Simulation summary

ZnBeGe2N4 in I-4, at 300 K
functional: DFT-r2SCAN
frequency ω at which the normalized cumulative κL reaches 50%: 96 1/cm
frequency ω at which the normalized cumulative κL reaches 90%: 164 1/cm

LiGaGeO4 in #148, at a temperature of 600 K
functional: DFT-r2SCAN
frequency ω at which the normalized cumulative κL reaches 50%: 49 1/cm
frequency ω at which the normalized cumulative κL reaches 90%: 134 1/cm

Lu(OH)2Cl in P21/m, at 300 K
functional: r²SCAN+rVV10
frequency ω at which the normalized cumulative κL reaches 50%: 53 1/cm
frequency ω at which the normalized cumulative κL reaches 90%: 160 1/cm

ringwoodite (Mg2SiO4), at a temperature of 300 K
functional: DFT-r2SCAN
frequency ω at which the normalized cumulative κL reaches 50%: 141 1/cm
frequency ω at which the normalized cumulative κL reaches 90%: 325 1/cm

Ti3SiC2 in P63/mmc, at 600 K
functional: DFT-r2SCAN
frequency ω at which the normalized cumulative κL reaches 50%: 106 1/cm
frequency ω at which the normalized cumulative κL reaches 90%: 291 1/cm

Li2WO4-I, at a temperature of 300 K
functional: DFT-r2SCAN
frequency ω at which the normalized cumulative κL reaches 50%: 35 1/cm
frequency ω at which the normalized cumulative κL reaches 90%: 86 1/cm

Ba2Y2O5 in #12, at a temperature of 600 K
functional: DFT-r2SCAN
frequency ω at which the normalized cumulative κL reaches 50%: 51 1/cm
frequency ω at which the normalized cumulative κL reaches 90%: 202 1/cm

NiVO4 in #12, at a temperature of 300 K
functional: r²SCAN+U
frequency ω at which the normalized cumulative κL reaches 50%: 74 1/cm
frequency ω at which the normalized cumulative κL reaches 90%: 229 1/cm

BaZn(SeO4)2 in #148, at a temperature of 600 K
functional: DFT-r2SCAN
frequency ω at which the normalized cumulative κL reaches 50%: 49 1/cm
frequency ω at which the normalized cumulative κL reaches 90%: 165 1/cm

Ca2TaWO6 in P21/c, at 600 K
functional: r²SCAN+U
frequency ω at which the normalized cumulative κL reaches 50%: 68 1/cm
frequency ω at which the normalized cumulative κL reaches 90%: 250 1/cm

LiMn4O8 in #19, at a temperature of 300 K
functional: r²SCAN+U
frequency ω at which the normalized cumulative κL reaches 50%: 71 1/cm
frequency ω at which the normalized cumulative κL reaches 90%: 129 1/cm

TiRu7O16 in Immm, at 300 K
functional: DFT-r2SCAN
frequency ω at which the normalized cumulative κL reaches 50%: 73 1/cm
frequency ω at which the normalized cumulative κL reaches 90%: 207 1/cm

CeOCl in P4/nmm, at 600 K
functional: r²SCAN+U
frequency ω at which the normalized cumulative κL reaches 50%: 79 1/cm
frequency ω at which the normalized cumulative κL reaches 90%: 363 1/cm

Zn2(SeO3)F2 in Pnma, at 300 K
functional: DFT-r2SCAN
frequency ω at which the normalized cumulative κL reaches 50%: 54 1/cm
frequency ω at which the normalized cumulative κL reaches 90%: 181 1/cm

Ag2ScAlSe4 in #31, at a temperature of 300 K
functional: r²SCAN+rVV10
frequency ω at which the normalized cumulative κL reaches 50%: 26 1/cm
frequency ω at which the normalized cumulative κL reaches 90%: 195 1/cm

RhSn in #198, at a temperature of 600 K
functional: DFT-r2SCAN
frequency ω at which the normalized cumulative κL reaches 50%: 59 1/cm
frequency ω at which the normalized cumulative κL reaches 90%: 145 1/cm

Na2ZnSi2O6 in #43, at a temperature of 600 K
functional: DFT-r2SCAN
frequency ω at which the normalized cumulative κL reaches 50%: 54 1/cm
frequency ω at which the normalized cumulative κL reaches 90%: 385 1/cm

Ca4VF10 in #12, at a temperature of 300 K
functional: r²SCAN+U
frequency ω at which the normalized cumulative κL reaches 50%: 94 1/cm
frequency ω at which the normalized cumulative κL reaches 90%: 252 1/cm

Ru2B3 in P63/mmc, at 600 K
functional: DFT-r2SCAN
frequency ω at which the normalized cumulative κL reaches 50%: 163 1/cm
frequency ω at which the normalized cumulative κL reaches 90%: 240 1/cm

half-Heusler TaFeSb, at a temperature of 600 K
functional: DFT-r2SCAN
frequency ω at which the normalized cumulative κL reaches 50%: 95 1/cm
frequency ω at which the normalized cumulative κL reaches 90%: 171 1/cm

delta-SrSiO3, at a temperature of 300 K
functional: DFT-r2SCAN
frequency ω at which the normalized cumulative κL reaches 50%: 46 1/cm
frequency ω at which the normalized cumulative κL reaches 90%: 133 1/cm

double perovskite Ca3WO6, at a temperature of 300 K
functional: DFT-r2SCAN
frequency ω at which the normalized cumulative κL reaches 50%: 57 1/cm
frequency ω at which the normalized cumulative κL reaches 90%: 259 1/cm

CaBe2N2 in I4/mcm, at 300 K
functional: DFT-r2SCAN
frequency ω at which the normalized cumulative κL reaches 50%: 226 1/cm
frequency ω at which the normalized cumulative κL reaches 90%: 583 1/cm

NaTl3Cu4Te2O12 in #12, at a temperature of 300 K
functional: DFT-r2SCAN
frequency ω at which the normalized cumulative κL reaches 50%: 144 1/cm
frequency ω at which the normalized cumulative κL reaches 90%: 390 1/cm

Ba3MgRh2O9 in P63/mmc, at 600 K
functional: DFT-r2SCAN
frequency ω at which the normalized cumulative κL reaches 50%: 54 1/cm
frequency ω at which the normalized cumulative κL reaches 90%: 202 1/cm

BaMn(SeO4)2 in #148, at a temperature of 600 K
functional: r²SCAN+U
frequency ω at which the normalized cumulative κL reaches 50%: 48 1/cm
frequency ω at which the normalized cumulative κL reaches 90%: 162 1/cm

MgCr5Se8 in F-43m, at 600 K
functional: DFT-r2SCAN
frequency ω at which the normalized cumulative κL reaches 50%: 43 1/cm
frequency ω at which the normalized cumulative κL reaches 90%: 105 1/cm

Ni2CoTeO6 in #146, at a temperature of 300 K
functional: r²SCAN+U
frequency ω at which the normalized cumulative κL reaches 50%: 69 1/cm
frequency ω at which the normalized cumulative κL reaches 90%: 142 1/cm

MgTiIr2 in #225, at a temperature of 300 K
functional: DFT-r2SCAN
frequency ω at which the normalized cumulative κL reaches 50%: 79 1/cm
frequency ω at which the normalized cumulative κL reaches 90%: 133 1/cm

ZrNiSn half-Heusler, at a temperature of 300 K
functional: DFT-r2SCAN
frequency ω at which the normalized cumulative κL reaches 50%: 91 1/cm
frequency ω at which the normalized cumulative κL reaches 90%: 173 1/cm

BaLaZrN3 in P21/m, at 300 K
functional: DFT-r2SCAN
frequency ω at which the normalized cumulative κL reaches 50%: 55 1/cm
frequency ω at which the normalized cumulative κL reaches 90%: 262 1/cm

Cs3SbS3 in #198, at a temperature of 300 K
functional: r²SCAN+rVV10
frequency ω at which the normalized cumulative κL reaches 50%: 16 1/cm
frequency ω at which the normalized cumulative κL reaches 90%: 43 1/cm